tetragonal Ir5CuAl4 in P4/mmm
functional: LDA
calculated electronic band gap: 0.0 eV

rhombohedral Ta3V3Nb in R-3
functional: HSE06
remark: doubtful: it relaxed to a cell whose proportions differ from the given one's by over 8%
calculated electronic band gap: 0.0 eV